Calculated properties

| compound | symmetry | theory | average volume per atom [A^3/atom] |
|---|---|---|---|
| SnIrO4 | P21/c | r2SCAN+rVV10 | 11.2 |
| Bi4Te5 | C2/m | r2SCAN+rVV10 | 35.0 |